Calculated properties

r2SCAN gives CuSnF$_7$ (I4mm) a reaction energy for F$_2$ evolution of 1.28 eV per molecule and a weight fraction released as F$_2$ in the first step of 6.0 %.

When YCo5 (P6/mmm) is measured, the ordered moment is 1.72 μB (CaCu5 type, for Co, 3g site, neutron diffraction) and the saturation magnetisation is 1.094 T (CaCu5 type). r2SCAN gives YCo$_5$ (P6/mmm) a maximum local moment m$_{max}$ of 1.85 Bohr magnetons, a magnetisation μ$_{0M}$ of 1.12 T, a spin polarization ratio at the Fermi energy (absolute value) of 79 % and an energy advantage of parallel spin alignment over the best alternative arrangement of 71 meV per magnetic atom.

r²SCAN+U gives LiCuVF$_7$ (C2) a maximum local moment m$_{max}$ of 0.77 Bohr magnetons, a magnetisation μ$_{0M}$ of 0.00 T and an energy advantage of parallel spin alignment over the best alternative arrangement of -25 meV per magnetic atom.

r²SCAN+rVV10 gives CdRuBr$_6$ (P312) an atomic volume of 29 Å3/atom.

GW (G0W0 from r²SCAN) predicts that Cs2NbSBr5 (I4mm) has a computed band gap E$_g$ of 3.4 eV.

HSE06 predicts that Co$_2$SeI$_2$ (I$\bar{4}$m2) has a computed minimum vertical gap between the valence and conduction bands of 2.66 eV.

r²SCAN+D4 gives P$_4$O$_8$ (C2/c) an E$_{form}$ of -1.9 eV/atom.

r2SCAN predicts that Hf3Co4Cu2Al3 (P-3m1) has a density of 9.63 g cm⁻³, a cohesive energy of 5.19 eV/atom and an electronic density of states at the Fermi level N(E$_F$) of 0.37 per eV per atom.